crystal; system; method; remark; result
step RuCl4* → RuCl3* + Cl* on Cl-precovered CsCl-type RuSi(110) (Ru/Si termination, 6.2 Cl nm⁻²); 0.97 nm² cell; harmonic transition-state theory on r2SCAN+rVV10//rev-vdW-DF2; "the same calculation in rev-vdW-DF2 missed its lab check on clean surfaces' barriers; the surface itself rearranges; the layer rearranges into a higher form than its reference, and a lower one may exist; an adsorbed state may be short-lived; the saddle has no imaginary mode on a rigid slab; the search may have missed a lower arrangement of the layer; may be too fast, as any rise to the separated fragments isn't counted; may be bound too weakly, as this method favours another spin"; "log10 k_fwd (s⁻¹) at 200 °C 11.1; log10 k_fwd (s⁻¹) at 300 °C 11.4; log10 k_fwd (s⁻¹) at 400 °C 11.6"
the reaction Ru(acac)2(CO)2* → Ru(acac)(CO)2* + acac* on Ru(10-15) precovered with 1.2 acac per nm²; 1.69 nm² cell, acac: acetylacetonate; harmonic transition-state theory on rev-vdW-DF2; "this method missed its lab check on clean surfaces' barriers; DFT didn't follow the whole path; may be too fast, as any rise to the separated fragments isn't counted"; "log10 k_fwd (s⁻¹) at 200 °C 7.0; log10 k_fwd (s⁻¹) at 300 °C 8.3; log10 k_fwd (s⁻¹) at 400 °C 9.2; log₁₀ of the reaction probability per gas-surface collision at 300 °C, without blocking by the layer 0.0"
the reaction Mo(CH2CHCHCH2)3* → Mo(CH2CHCHCH2)2(CH2CHCCH2)* + H* on Mo(110) precovered with 11.4 H per nm²; 1.75 nm² cell; harmonic transition-state theory on rev-vdW-DF2; "this method missed its lab check on clean surfaces' barriers; may be too fast, as any rise to the separated fragments isn't counted"; "log10 k_fwd (s⁻¹) at 200 °C 8.2; log10 k_fwd (s⁻¹) at 300 °C 9.1; log10 k_fwd (s⁻¹) at 400 °C 9.7; log₁₀ of the reaction probability per gas-surface collision at 300 °C, without blocking by the layer 0.0"
decomposition of SiH2I2* to SiHI2* + H* over silicon-terminated C54 TiSi2(111) with additional preadsorbed silicon (8.8 atoms/nm²); 1.36 nm² cell; harmonic transition-state theory on RPBE//rev-vdW-DF2; the reactant is unbound in this method, so this means little; "log10 k_fwd (s⁻¹) at 200 °C 3.1; log10 k_fwd (s⁻¹) at 300 °C 4.8; log10 k_fwd (s⁻¹) at 400 °C 6.0"